Simulation summary

r2SCAN+SOC gives Ga$_{4}$Al$_{3}$Sb$_{4}$As$_{3}$ (Imm2) (remark: doubtful: it includes the strain energy of another functional's geometry) an E$_{f}$ of -0.31 eV/atom.
GW (G0W0 from r2SCAN) predicts that In2Ga4SeS5 (Cm) (+1.8% shear strain between [010] and [100]) has a calculated band gap E$_{g}$ of 2.27 eV.
DFT (PBEsol) predicts that Ca$_{2}$RuCoSn$_{4}$ (Amm2) has an E$_{f}$ of -0.44 eV/atom.
HSE06 hybrid DFT predicts that Mg3Sn3Se2Te4 (C2/m) (+2% uniaxial strain along [001]) has a cell volume per atom of 28.1 Å3/atom.
rSCAN gives SnSe$_{2}$ (Pa-3) a calculated band gap E$_{g}$ of 0.00 eV. Experiment gives SnSe2 (phase not stated) a band gap of 1.0 eV (single crystal, indirect, forbidden transitions, optical absorption).
r2SCAN meta-GGA gives BaSrIrMg (R3m) (-2.4% biaxial strain in the (0001) plane) a strain component in the direction normal to (0001) of 1.608 %.
r2SCAN meta-GGA gives MgMnSi (P4/nmm) (+1.2% axial strain in the [001] direction) (remark: doubtful) a local orbital moment on the most magnetic species of 0.021 μB, a strain-induced change in total energy of 1.089 meV/atom and a σ (uniaxial, tension positive) of 1.817 GPa.
HSE06 hybrid DFT predicts that BeZnSeTe (I-4m2) has a cell volume per atom of 22.7 Å3/atom.
r2SCAN meta-GGA gives LaFeCuAl$_{5}$ (Imm2) a maximum distance from La to its first-shell neighbors of 3.604 Å.
HSE06 hybrid DFT gives Pd5Mg (P-62m) a cell volume per atom of 15.2 Å3/atom.
DFT (PBEsol) gives Sr$_{2}$PtNiO$_{6}$ (R-3) a near-Fermi-level density of states (DOS, window half-width ≈ 0.2 eV) of 0.634 states/eV per atom.
DFT (PBEsol) gives Ru$_{3}$NiSi$_{4}$ (R3) a cell volume per atom of 12.5 Å3/atom.
HSE06+D3 gives La2PbI2 (R-3m) (+1% biaxial strain in the (001) plane) a calculated band gap E$_{g}$ of 0.71 eV.
r2SCANh predicts that Ag$_{2}$MnSiSe$_{4}$ (I-4) (constrained to the Na$_{2}$MnSiSe$_{4}$ lattice) has a calculated band gap E$_{g}$ of 1.50 eV.
DFT (PBEsol) gives Hf$_{2}$TiSiO$_{8}$ (Cmm2) (-3% (001) biaxial strain) a unit-cell parameter a of 6.285 Å, a unit cell dimension b of 6.334 Å, a cell parameter along the c axis of 6.167 Å, a volumetric mass density of 7.588 g/cm3, an average nearest-neighbor distance of 1.868 Å and a shortest O–neighbor distance in the first coordination shell of 1.791 Å.
rev-vdW-DF2 predicts that Ti$_{2}$SnPtS$_{8}$ (P3m1) (-1.6% (0001) biaxial strain) has a strain-induced change in total energy of 5.614 meV/atom and a ⟨σ$_{∥}$⟩ (tension positive) of -2.825 GPa.